DFT results

Formula, Symmetry, System, Theory, Result
Li8HfO6, R-3, +3.6% biaxial strain in the (0001) plane, DFT (PBEsol), computed Eg (direct) 5.100 eV
Ta2TiVC4, No. 12, "+2% uniaxial strain along [010], other dimensions held", DFT (PBEsol), mean nearest-neighbour distance 2.153 Å; minimum distance from V to its nearest neighbors 2.130 Å; longest V–neighbour distance in the first coordination sphere 2.155 Å